First-principles data

- LaY3Cu4S4Te4 (P1): PET-MAD-S 1.6+D3(BJ) (machine-learned potential) transverse speed of sound in a polycrystal 2.103 km/s, elastic Debye temperature 251.3 K
- Ir3SeSTe4 (Cm, no. 8): SevenNet-l3i5 (machine-learned potential) transverse speed of sound in a polycrystal 1.522 km/s, elastic Debye temperature 180.0 K
- Zn4HgS4Se (Imm2, no. 44): DFT-PBEsol transverse speed of sound in a polycrystal 2.287 km/s, elastic Debye temperature 276.7 K
- Zn3Cd2TeSSe3 (Pm, no. 6): PET-OMat-S (machine-learned potential) transverse speed of sound in a polycrystal 2.005 km/s, elastic Debye temperature 224.1 K
- CuAg3Co2 (P3m1, no. 156): DFT-PBEsol transverse speed of sound in a polycrystal 2.220 km/s, elastic Debye temperature 309.0 K
- FeNb2TaZr2 (C2/m, no. 12): MACE-MPA-0 (machine-learned potential) transverse speed of sound in a polycrystal 2.306 km/s, elastic Debye temperature 291.0 K
- HgAg2SiOTeSe2 (Cm, no. 8): SevenNet-0 (machine-learned potential) transverse speed of sound in a polycrystal 1.210 km/s, elastic Debye temperature 137.2 K
- Cd2Rb2OSeS (P-1, no. 2): MACE-MPA-0 (machine-learned potential) transverse speed of sound in a polycrystal 1.598 km/s, elastic Debye temperature 175.8 K